Computed values

Q: What does hybrid DFT (HSE06) give for a neutral O vacancy (5-fold site) in Mg6MnO8 [Fm-3m] (30-atom cell, from the pure elements)?
A: The formation energy is 5.0 eV.

Task: estimate the SG4 result for a neutral Au vacancy in intermetallic ScPtAu [I4mm] (27-atom supercell, referenced to the pure elements).
Answer: formation energy 1.5 eV

Q: What does r2SCAN+D4 give for a neutral N vacancy (site 4 of 8) in ordered In0.25Ga0.375Al0.375N [Cm] (32-atom supercell, referenced to the pure elements)?
A: The formation energy is 6.1 eV.

Task: estimate the OFR2 result for a neutral Mg vacancy in intermetallic CaMg6Y2 [P-31m] (54-atom supercell, referenced to the pure elements) (remark: doubtful: it includes the strain energy of another functional's geometry).
Answer: formation energy 1.3 eV

Q: What does hybrid DFT (HSE06) give for a neutral P vacancy in NiAs-type AlP (in the phosphorus-rich limit, using a cell of 48 atoms) (remark: doubtful: it includes the strain energy of another functional's geometry)?
A: The formation energy is 2.0 eV.

Task: estimate the DFT (r2SCAN) result for neutral interstitial Pt in titanium platinum silicide Ti3Pt4Si4 [C2/m] (33-atom supercell, referenced to the pure elements).
Answer: formation energy 1.2 eV

Task: estimate the DFT (r2SCAN) result for neutral interstitial O in intermetallic ScPt2Sn [P63/mmc] (32-atom supercell, referenced to the pure elements).
Answer: formation energy -1.7 eV

Task: estimate the OFR2 result for a neutral H interstitial in YWO4 [C2/c] (24-atom cell, from the pure elements) (remark: doubtful: it includes the strain energy of another functional's geometry).
Answer: formation energy 0.2 eV